When ordered NiP₀.₅As₀.₅ [C2/m, #12] (at p = 4 GPa) is calculated with PBEsol, the lattice parameter along the a axis is 11.42 angstrom, the lattice constant b is 3.470 angstrom, the lattice parameter c is 6.011 angstrom, the ρ_calc is 7.277 g/cm3, the average nearest-neighbour interatomic distance is 2.281 angstrom and the shortest Ni–neighbor distance in the first coordination shell is 2.235 angstrom.
We ran PBEsol on Cr₃Mo [Cmmm, #65] and found that its lattice parameter along the a axis is 2.919 angstrom, its lattice constant b is 4.154 angstrom, its lattice parameter c is 8.116 angstrom, its ρ_calc is 8.504 g/cm3, its average nearest-neighbour interatomic distance is 2.435 angstrom and its shortest Cr–neighbor distance in the first coordination shell is 2.401 angstrom.
We ran PBEsol on MnFePdNi5 [P4/mmm] and found that its lattice parameter along the a axis is 3.584 angstrom, its lattice parameter c is 7.091 angstrom, its ρ_calc is 9.308 g/cm3 and its average nearest-neighbour interatomic distance is 2.500 angstrom.
When GaRu₂EuAs [I4mm, #107] is calculated with PBE, the lattice parameter along the a axis is 4.302 angstrom, the lattice parameter c is 10.16 angstrom, the ρ_calc is 8.804 g/cm3, the average nearest-neighbour interatomic distance is 2.612 angstrom, the shortest Ru–neighbor distance in the first coordination shell is 2.422 angstrom and the longest Ru–X distance (X = first-shell neighbor) is 2.483 angstrom.